Calculated properties

[BSE on r²SCAN] SF7B [R3m, rhombohedral]: S K-edge linear dichroism = 2.15 Mb, BSE core-exciton binding energy of the first S K-edge peak = 7.7 eV
[BSE on r²SCAN] SiSF8 [Cmm2, orthorhombic]: S K-edge linear dichroism = 2.02 Mb, BSE core-exciton binding energy of the first S K-edge peak = 8.0 eV
[BSE on r²SCAN] Zn2TeS [Cm, monoclinic]: S K-edge linear dichroism = 0.12 Mb, BSE core-exciton binding energy of the first S K-edge peak = -2.3 eV